Q: What does HSE06+BSE give for sodium lanthanum oxide in R3m, #160 (remark: doubtful)?
A: The E_b (lowest direct exciton) is 0.642 eV, the energy of the first bright exciton is 4.756 eV and the refractive index at λ = 589 nm from the Bethe–Salpeter equation is 2.039.